Simulation summary

Crystal; Space group; Functional; Result
CuRhSnS4; Imma; DFT-r2SCAN; "electron occupation of the 5p subshell per tin atom 1.9; electron occupation of the 3p subshell per sulfur atom 4.6; VBM-referenced center of mass of the occupied S 3p partial DOS -3.61 eV"
Rb2AgHgBr5; Cmc21; r²SCAN+rVV10; "electron occupation of the 4p subshell per rubidium atom 6.0; VBM-referenced center of mass of the occupied Rb 4p partial DOS -9.54 eV; electron occupation of the 4d subshell per silver atom 9.9; VBM-referenced center of mass of the occupied Ag 4d partial DOS -1.91 eV; electron occupation of the 5d subshell per mercury atom 10; VBM-referenced center of mass of the occupied Hg 5d partial DOS -6.26 eV"